First-principles data

K3NaNi2Cl9 (P-3m1)
functional: HSE06
calculated bandgap energy: 0.00 eV